α-cristobalite SiO2(101) with a surface OCH3 density of 4.9 nm⁻², reaction aniline → C6H6N(CH3)* + H* (in which the surface's O-C bond parts, with what it took from the surface in brackets), 1.63 nm² surface unit cell; r²SCAN+rVV10; Bader charge of the reacting O atom at the transition state: -1.45 e; Bader charge of the reacting C atom at the transition state: 0.10 e; Bader charge of the reacting N atom at the transition state: -1.18 e; Bader charge of the reacting H atom at the transition state: 0.54 e
amorphous HfO2 surface bearing 6.7 OH groups per nm², reaction O-H* + HfCpCl3 → O-HfCl3* + CpH (HfCpCl3 = trichloro(cyclopentadienyl)hafnium), 1.19 nm² surface unit cell; r²SCAN+rVV10 (remark: one patch of a glass that a learned potential made); Bader charge of the reacting O atom at the transition state: -1.27 e; Bader charge of the reacting H atom at the transition state: 0.40 e; Bader charge of the reacting Hf atom at the transition state: 2.56 e
amorphous Al2O3 with 7.2 OH per nm², reaction [C2H3O2]* + AlMe3 → Me* + [C2H3O2]AlMe2* (AlMe3 = trimethylaluminium) at a full inhibitor layer of acetic acid (bound by AcOH + OH* → C2H3O2* + H2O; 5.4 per nm²), less one molecule per cell,, 1.11 nm² cell; r²SCAN+rVV10 (remark: one patch of a glass that a learned potential made; the reference layer relaxed to a lower form; the slab has a lower form); Bader charge of the reacting O atom at the transition state: -1.45 e; Bader charge of the reacting C atom at the transition state: -0.65 e